Calculated properties

monoclinic TlSn₂F₅ (space group P2₁/m, No. 11) by DFT-HSE06 → calculated direct band gap 4.20 eV
Ge:Ga ([Ga] = 10^20.16 cm⁻³) grown at 900 °C by HSE (25% exact exchange in Si, 33% in Ge) defect energies with mass action → decimal logarithm of the hole number density per cubic centimetre 20.16, supersaturation in energy terms -0.418 eV
tetragonal NaSrMgAg (space group P4/nmm, No. 129) by DFT-PBEsol → density 3.37 g/cm3, total DOS at the Fermi energy 0.58 per eV per atom
WSe₂ doped to 10^20.7 cm⁻³ with niobium and grown at 1100 °C with the anion chemical potential a fraction 0.7 of the way from the anion-poor to the anion-rich limit by VASP (PBEsol) → decimal logarithm of the hole number density per cubic centimetre 20.70, log10 dopant solubility [cm^-3] 21.23, supersaturation in energy terms -0.383 eV